Formula  Space group  Theory  Result
CuMn2O4  R-3m  DFT (r2SCAN)  formation energy -1.70 eV/atom
VCl₂·2H₂O  C2/m, monoclinic  HSE06+D3  calculated band gap 4.18 eV
Ac₂CuO₄  I4/mmm, tetragonal  hybrid DFT (HSE06)  maximum local moment m_max 0.68 μB; magnetization 0.00 T
POI₃  P2₁/m, monoclinic  hybrid DFT (HSE06)  calculated band gap 2.51 eV